Calculated properties

| formula | space group | case | functional | result |
|---|---|---|---|---|
| NaMn(CN)3 | R-3 | (01-12) surface, ending in N over NaC | r2SCAN | work function 5.12 eV |
| CrBaS2 (001) surface | P4/nmm | terminated by S over Ba | r2SCAN | m_loc of the uppermost Cr sites 3.28 Bohr magnetons |